First-principles data

W3MoRu2 (Amm2) by r2SCAN -> mean distance from Ru to its 8 nearest neighbours 2.740 Å
monoclinic VRuCoNiSi8 (No. 8) by PBE -> mean distance from Ru to its 8 nearest neighbours 2.502 Å, mean distance from V to its 8 nearest neighbours 2.514 Å